| Crystal | Space group | Case | Method | Result |
|---|---|---|---|---|
| BaIr4Si4(001) | No. 87 | 8.2 Å slab | GGA-PBEsol | electronic DOS in a window of about ±0.2 eV centered on the Fermi energy 0.511 states/eV per atom |
| Tl2ZnF4(100) | No. 139 | 6.2 Å slab | HSE | γ_surf 0.3 J/m^2 |